First-principles data

r2SCAN+rVV10 run on methylated a-SiO2 (SiOCH model) with 2.8 Si-CH3 and 1.4 OH per nm², reaction O-H* + TaCl5 → O-TaCl4* + HCl, 1.45 nm² supercell (remark: one patch of a glass that a learned potential made; the slab may have a lower form) finished: H–Cl separation at the saddle point for the bond that forms = 1.45 Å, Ta–O separation at the saddle point for the bond that forms = 2.02 Å, O–H separation at the saddle point for the bond that breaks = 1.34 Å, Ta–Cl separation at the saddle point for the bond that breaks = 2.69 Å, lower bound for the imaginary normal-mode frequency of the first-order saddle point = 605 1/cm, ZPE contribution to the energy of the transition state measured from the separated reactants = -0.12 eV